DFT results

Task: estimate the r2SCAN+rVV10 result for the band of the O-H stretch of hydrogen-bonded OH bonded to Si (one mode per cell) at the reacting site after the step O-HfBr3* + H2S → O-HfBr2(SH)* + HBr (earlier: HfBr4 binds at O-H and loses Br as HBr) on low-cristobalite SiO<sub>2</sub>(101) (single-silanol coverage: 4.9 nm⁻²) (computational cell 1.6 nm² in area) (remark: such values missed their lab check in r2SCAN+rVV10; the product may have lower forms).
Answer: harmonic wavenumber 3406 cm-1 and harmonic wavenumber with D in place of H 2483 cm-1

Task: estimate the DD-PBE0 result for Cl_O in low-density a-InGaZnO<sub>4</sub> (5.53 g/cm³) (nearest neighbors of the original O atom: Ga (1.86 Å), Zn (1.94 Å), In (2.32 Å), In (2.40 Å)) (remark: a learned potential made the glass; not checked against measurements; one site in one model; includes a lasting rearrangement of the glass; a lower form of another sort isn't counted).
Answer: Fermi level, counted upwards from the conduction band minimum, at which the ion takes two electrons and parts into a neutral O vacancy and a distant ion (charge +1) -0.32 eV

Task: estimate the rev-vdW-DF2 result for CH<sub>3</sub>CH<sub>2</sub>OH(ads) → CH<sub>2</sub>CH<sub>2</sub>OH(ads) + H(ads) on Ru(0001) with 1.3 nm⁻² of preadsorbed 2,3-dimethylbutadiene (1.59 nm² cell, dmbd: 2,3-dimethylbutadiene) (remark: this method missed its lab check on clean surfaces' barriers).
Answer: activation barrier from the adsorbed reactant 0.67 eV and reverse activation barrier from the separately adsorbed products 0.78 eV

Q: What does RPBE//rev-vdW-DF2 give for COOH on (211)-oriented rhodium with a preadsorbed MeCp density of 1.7 × 10¹⁴ cm⁻² (slab area 1.78 × 10⁻¹⁴ cm² per cell) (remark: the same calculation in rev-vdW-DF2 missed its lab check on clean surfaces; the layer has a lower arrangement that the search missed; the clean surface's cell may differ in width)?
A: The change in adsorption energy from the clean surface (positive if weaker) is -0.21 eV.

Task: estimate the hybrid DFT (HSE06) result for a Mn dopant on a Ta site in anosovite-type tantalum(V) nitride (8f site, 6-fold N coordination, ⟨d⟩ = 2.09 Å) (remark: a lower state may be missing; this method missed its lab check on levels).
Answer: zero phonon line (hole capture at charge -2) 1.38 eV, relaxation energy (hole capture at charge -2) 0.66 eV, mean phonon energy (hole capture at charge -2) 60 meV, lower bound on the Huang Rhys factor (hole capture at charge -2) 10.9, classical barrier to nonradiative capture (hole capture at charge -2) 0.20 eV and emission peak if radiative (hole capture at charge -2) 0.73 eV

Task: estimate the ωB97M-V/SMD//B3LYP-D4 with 12 explicit outer waters result for the [Ge(C<sub>9</sub>H<sub>6</sub>NO)(OH)<sub>5</sub>]²⁻ anion in water (octahedral, singlet, ligand bound by 1 phenolic O; ligand, in any protonation state: 8-hydroxyquinolinate).
Answer: total intrinsic atomic orbital charge on the outer waters -0.78 e

Task: estimate the DFT (r2SCAN) result for the 11 O atoms (those within 4 Å of the defect) at interstitial H (charge -1; as H on metal; nearest metals Ga at 1.5 Å, Zn at 2.3 Å, Ga at 3.1 Å, Ga at 3.2 Å and Ga at 3.2 Å) in amorphous InGaZnO_x (In/Ga/Zn molar ratio 1/2/1) (remark: not checked against measurements; a learned potential made the glass; usually not the lowest form at this charge; without the cell's charged background, about 0.2 eV higher per unit of positive charge).
Answer: mean initial-state O 1s binding-energy shift (relative to the same atoms without the defect) 0.21 eV

Q: What does HSE06 on r2SCAN+rVV10 geometries give for wurtzite ZnO with Be on 8.33% of the cation sites ((0001) film at -3% biaxial strain, one quasi-random Zn44Be4O48 cell, uniform polarization reversal through the layered hexagonal structure) (remark: not checked against measurements)?
A: The switching barrier is 352.4 meV per formula unit.

Q: What does DFT (r2SCAN) give for cubic platinum dialuminide (Fm-3m) (fluorite structure, hydrostatically stretched to 2 GPa tension then sheared on (001) along [110], all other stresses relaxed, zero strain and stress at the stretched state)?
A: The distance between the Al-Al neighbours that the load stretches most (at 0% shear strain) is 2.964 Å, the distance between the Al-Al neighbours that the load stretches most (at 1.4% shear strain) is 2.981 Å, the distance between the Al-Al neighbours that the load stretches most (at 3.5% shear strain) is 3.009 Å, the distance between the Al-Al neighbours that the load stretches most (at 7% shear strain) is 3.057 Å and the distance between the Al-Al neighbours that the load stretches most (at 10.5% shear strain) is 3.112 Å.

Task: estimate the DFT (r2SCAN) result for palladium at the coincidence-lattice interface of molybdenum (110) with the (0001) face of β-phase Si<sub>3</sub>N<sub>4</sub> (one impurity atom per 1.05 nm², near-coincidence match of 15:2 surface cells, in-plane rotation 19.5°, misfit accommodated by straining Si<sub>3</sub>N<sub>4</sub> 3.6% and 1.5%) (remark: this method missed its lab check; an idealized interface, with no sites tried inside the Si3N4; the fracture surfaces are metastable; the parted face has a broken bond, near which the guest sits; includes a transfer of charge that parted faces wouldn't have).
Answer: Rice-Wang change in the work of separation per solute atom (negative if embrittling) (solute on the Si3N4 fracture surface) 0.43 eV and change in the work of separation per area (solute on the Si3N4 fracture surface) 0.07 J/m²

Q: What does HSE06 on r2SCAN geometries give for a Ga atom (bonded to 5 O; 3.17 Å from the defect) at interstitial H (charge -1; as H on metal; nearest metals Ga at 1.5 Å, Zn at 2.2 Å, Ga at 2.7 Å, Ga at 3.2 Å and Zn at 3.7 Å) in amorphous GaZnO_x (Ga/Zn = 2/1) (remark: such values missed their lab check; a learned potential made the glass; usually not the lowest form at this charge)?
A: The quadrupole coupling C_Q of ⁷¹Ga is -15.0 MHz.

Q: What does harmonic transition-state theory on r2SCAN+rVV10//rev-vdW-DF2 give for the reaction Pt(CH3)3(Cp)* → Pt(CH2)(CH3)2(Cp)* + H* on Si-terminated PtSi(011) (axes b < a < c) precovered with 5.7 I per nm² (1.58 nm² cell) (remark: the same calculation in rev-vdW-DF2 missed its lab check on clean surfaces' barriers; may be too fast, as any rise to the separated fragments isn't counted)?
A: The log10 of the reaction probability per collision from the gas (300 °C, if the layer doesn't block it) is -23.3.